DFT results

compound; space group; system; functional; remark; result
Mo in place of one Si atom 3.1 Å below the Ni-terminated δ-Ni2Si(100) surface; -; axes b < a < c; BEEF-vdW on rescaled rev-vdW-DF2 geometries; "the same calculation in rev-vdW-DF2 missed its lab check on pure metals; reference state: metastable, as a structure with a displaced host atom lies lower"; E_segr from a like site at 3.5 Å depth to this site (negative if exothermic) 0.05 eV
cubic germanium; Fd3̄m; Zr_Ge at the ESF on the (111) plane, charge 0; PBEsol on rescaled r²SCAN geometries (VASP); "not checked against measurements; a lower structure may be missing"; ΔE_seg (site adjacent to the fault plane, nearest position, negative = segregation favored) -0.492 eV
cubic titanium nitride; Fm3̄m; Ta_Ti at the unstable stacking fault along the 1/2[11̄0] slip path on (110); RPBE on r²SCAN geometries; not checked against measurements; ΔE_seg (site adjacent to the fault plane, nearest position, negative = segregation favored) -0.101 eV
P in place of one Zr atom 4.3 Å below the Si-terminated ZrSi2(021) surface; -; axes c < a < b, P relaxes off the site; RPBE on rescaled rev-vdW-DF2 geometries; "the same calculation in rev-vdW-DF2 missed its lab check on pure metals; reference state: metastable, as a structure with a displaced host atom lies lower"; E_segr from a like site at 4.6 Å depth to this site (negative if exothermic) 0.15 eV
CdS; P63mc; Na on Cd's site at the I2 stacking fault on (0001), charge -1; DFT-r2SCAN; not checked against measurements; "dopant segregation energy at the site closest to the fault plane, taken from the side of the polar fault with the lower dopant energy, negative values meaning segregation is favored 0.042 eV; dopant segregation energy at the most favorable site near the fault, taken from the side of the polar fault with the lower dopant energy, negative values meaning segregation is favored 0.010 eV"
cubic aluminum; Fm3̄m; Au_Al at the (111) intrinsic stacking fault; PBEsol on rescaled r²SCAN geometries (VASP); not checked against measurements; "ΔE_seg (site adjacent to the fault plane, nearest position, negative = segregation favored) 0.016 eV; segregation energy at the lowest-energy site near the fault (negative = bound) -0.041 eV"
Cu; Fm-3m; La on Cu's site at the intrinsic stacking fault on (111); RPBE on r²SCAN geometries; not checked against measurements; ΔE_seg (site adjacent to the fault plane, nearest position, negative = segregation favored) -0.109 eV
substitutional Mg impurity at a lattice site 1.4 Å beneath the (100) surface of Mo; -; -; rev-vdW-DF2; "this method missed its lab check on pure metals; reference state: run without spin, though it may be magnetic"; E_segr from a like site at 4.6 Å depth to this site (negative if exothermic) -0.22 eV
Pt; Fm-3m; interstitial H at the intrinsic stacking fault on (111); RPBE on r²SCAN geometries; not checked against measurements; segregation energy at the lowest-energy site in the fault (negative = bound) -0.095 eV
tetragonal tungsten disilicide; I4/mmm; Mg substituting for W at the (110) stacking fault, with a shift of 1/4[1-11]; RPBE on r²SCAN geometries; not checked against measurements; "ΔE_seg (site adjacent to the fault plane, nearest position, negative = segregation favored) 0.074 eV; segregation energy at the lowest-energy site near the fault (negative = bound) -0.214 eV"
tetragonal molybdenum disilicide; I4/mmm; Sc substituting for Mo at the (110) stacking fault, with a shift of 1/4[1-11]; DFT-r2SCAN; not checked against measurements; ΔE_seg (site adjacent to the fault plane, nearest position, negative = segregation favored) -0.514 eV
hexagonal silicon carbide; P6₃mc; interstitial Na at the (4,2) single Shockley stacking fault on the (0001) plane, 6H polytype, Zhdanov numbers counted towards the Si face, charge +1; DFT-r2SCAN; not checked against measurements; energy of segregation from the guest's lower-energy side of the polar fault to its preferred site within or next to the fault (negative when bound) 0.044 eV
W_Si defect 2.1 Å beneath the Sc-terminated (010) surface of ScSi; -; axes c < a < b, W relaxes off the site; RPBE on rescaled rev-vdW-DF2 geometries; "the same calculation in rev-vdW-DF2 missed its lab check on pure metals; a host atom moved far off its site; reference state: run without spin, though it may be magnetic"; E_segr from a like site at 5.4 Å depth to this site (negative if exothermic) -0.53 eV
substitutional Br impurity at a lattice site 3.1 Å beneath the (100) surface of W; -; -; RPBE on rescaled rev-vdW-DF2 geometries; "the same calculation in rev-vdW-DF2 missed its lab check on pure metals; reference state: run without spin, though it may be magnetic"; E_segr from a like site at 4.6 Å depth to this site (negative if exothermic) -0.56 eV
Hf substituting for one Si atom in the outermost atomic layer of Si-terminated IrSi(011); -; axes b < a < c; r²SCAN+rVV10 on rescaled rev-vdW-DF2 geometries; "the same calculation in rev-vdW-DF2 missed its lab check on pure metals; reference state: a whole plane shifted sideways, so it may depend on the slab's size"; E_segr from a like site at 4.5 Å depth to this site (negative if exothermic) -0.41 eV
hexagonal gallium nitride; P6₃mc; Ge_Ga at the PSF on the (112̄0) plane, with a shift of 1/2[1-101], charge +1; DFT-r2SCAN; not checked against measurements; "ΔE_seg (site adjacent to the fault plane, nearest position, negative = segregation favored) 0.039 eV; segregation energy at the lowest-energy site near the fault (negative = bound) -0.121 eV"
H_Si defect 3.0 Å beneath the Co/Si-terminated (100) surface of CoSi; -; H sits at the side of the vacancy, whose formation is included; BEEF-vdW on rescaled rev-vdW-DF2 geometries; the same calculation in rev-vdW-DF2 missed its lab check on pure metals; E_segr from a like site at 4.4 Å depth to this site (negative if exothermic) 0.01 eV
cubic zinc selenide; F4̄3m; F_Se at the (111) intrinsic stacking fault, charge +1; DFT-r2SCAN; not checked against measurements; "dopant segregation energy at the site closest to the fault plane, taken from the side of the polar fault with the lower dopant energy, negative values meaning segregation is favored -0.015 eV; dopant segregation energy at the most favorable site near the fault, taken from the side of the polar fault with the lower dopant energy, negative values meaning segregation is favored -0.023 eV"
cubic nickel monoaluminide; Pm3̄m; substitutional W on the Ni sublattice at an anti-phase boundary on (110), with a shift of 1/2[1-11], after sliding sideways from the ideal structure; DFT-r2SCAN; not checked against measurements; ΔE_seg (site adjacent to the fault plane, nearest position, negative = segregation favored) -0.238 eV
hexagonal ruthenium; P6₃/mmc; substitutional V on the Ru site at the maximum of the generalized stacking fault energy (GSFE) curve for 1/3[1̄21̄0] slip on the (101̄0) plane; DFT-r2SCAN; "not checked against measurements; the reference site may not be converged"; "ΔE_seg (site adjacent to the fault plane, nearest position, negative = segregation favored) -0.150 eV; segregation energy at the lowest-energy site near the fault (negative = bound) -0.275 eV"
Au; Fm-3m; interstitial H at the intrinsic stacking fault on (111); PBEsol on rescaled r²SCAN geometries (VASP); not checked against measurements; segregation energy at the lowest-energy site in the fault (negative = bound) -0.043 eV
TaSi2; P6222; Cr on Ta's site at the stacking fault on (0001), with a shift of 1/6[2-1-10]; RPBE on r²SCAN geometries; "not checked against measurements; this method finds another magnetic state"; "ΔE_seg (site adjacent to the fault plane, nearest position, negative = segregation favored) 0.218 eV; segregation energy at the lowest-energy site near the fault (negative = bound) -0.019 eV"
hexagonal aluminum nitride; P6₃mc; Tl substituting for Al at the I2 intrinsic stacking fault on (0001), charge 0; HSE06 on r²SCAN geometries; not checked against measurements; ΔE_seg (site adjacent to the fault plane, nearest position, negative = segregation favored) -0.316 eV
cubic rhodium aluminide; Pm3̄m; substitutional Al on the Rh sublattice at an anti-phase boundary on (110), with a shift of 1/2[1-11], after sliding sideways from the ideal structure; PBEsol on r²SCAN geometries; not checked against measurements; ΔE_seg (site adjacent to the fault plane, nearest position, negative = segregation favored) -1.350 eV